DFT results

Formula & Symmetry & Functional & Result \\
\hline
CsTlHg$_2$Se$_4$ & #23 & an optimally tuned hybrid (PBE-based, with a spin-orbit correction) & computed excess of the least direct gap over the band gap, by the optimally tuned hybrid 0.14 eV \\
NaSn$_4$S$_8$ & #216 & r2SCAN+rVV10, from the Fermi surface & mean plasma frequency 2.53 eV \\
K2NaAlAs2 & Ibam & DD-RSH-CAM with spin-orbit coupling & computed band gap 2.29 eV \\
ThCoSn & P-62m & r2SCAN+rVV10 & width of the hyperbolic range of photon energy 0.00 eV; chroma C* 2; lightness L* 78.4; redness a* 2; yellowness b* -2; least plasma energy over polarisations 1.59 eV \\